Simulation summary

## alpha-Al₂O₃ (space group R3̄c), Tc atom occupying an Al lattice site, most favourable atomic arrangement for each defect charge
HSE06 hybrid DFT results
remark: the supercell may bias an open shell's anisotropy; not checked against measurements
ΔE_form at ε_vol = -1.5% (hydrostatic), q = +1, EF at VBM: 172 meV
ΔE_form at ε_vol = +1.5% (hydrostatic), q = +1, EF at VBM: -164 meV
strain-induced shift in formation energy under -2% in-plane biaxial strain on (001), q = +1, EF = E_VBM: 417 meV
strain-induced shift in formation energy under +2% in-plane biaxial strain on (001), q = +1, EF = E_VBM: -188 meV
formation energy at -1% strain under [100] uniaxial stress relative to the unstrained crystal, charge state +1, energetically most favourable orientation, Fermi level at the valence band maximum: 73 meV
formation energy at +1% strain under [100] uniaxial stress relative to the unstrained crystal, charge state +1, energetically most favourable orientation, Fermi level at the valence band maximum: -33 meV

## beta-Ga₂O₃ (space group C2/m), Ga–Mg complex (Gaᵢ–Mg_{Ga}), most favourable atomic arrangement for each defect charge
HSE06 hybrid DFT results
remark: not checked against measurements
hydrostatic strain-induced shift in formation energy for charge state q = 0 at ΔV/V = -1.5%: 408 meV
hydrostatic strain-induced shift in formation energy for charge state q = 0 at ΔV/V = +1.5%: -396 meV
strain-induced shift in formation energy under -2% in-plane biaxial strain on (001), charge state q = 0: 310 meV
change in defect formation energy at -1% strain under uniaxial stress along [100], charge state 0: 96 meV
change in defect formation energy at +1% strain under uniaxial stress along [100], charge state 0: -92 meV